DFT results

Fe7InN2 (space group Fm-3m); PET-OMat-S (machine-learned potential); volume per atom 11.3 A^3/atom
Al$_2$In$_4$PAs$_5$ (space group P3m1); DFT (PBEsol); formation energy from the elements -0.25 eV/atom
GeBiTe$_3$ (space group P-31m); MACE-MPA-0+D3(BJ) (machine-learned potential) (remark: without LO-TO splitting); highest optical phonon frequency at Γ 266 cm^-1
Ni2AuAgSn4 (space group P2/m); DFT (PBEsol); bulk elastic modulus 106 GPa
GaNiPtCu (space group P4/nmm); MACE-MPA-0 (machine-learned potential); bulk elastic modulus 171 GPa
Mg2GeSiO6 (space group Cc); r2SCAN meta-GGA; shortest Mg–neighbor distance in the first coordination shell 1.994 Å; d$_{max}$ from Mg to its first coordination shell 2.416 Å
CaSrP$_4$ (space group C2); HISS+SOC; density of electronic states g(E) within roughly 0.2 eV on either side of the Fermi level 0.155 states/eV per atom
NiCoFe$_2$Pd (space group P4mm); PET-OMat-S (machine-learned potential); Hill shear modulus 53.18 GPa; E$_{VRH}$ 144.0 GPa; single-crystal elastic constant C11 206.2 GPa; single-crystal elastic constant C12 121.6 GPa; single-crystal elastic constant C13 157.9 GPa; single-crystal elastic constant C33 194.3 GPa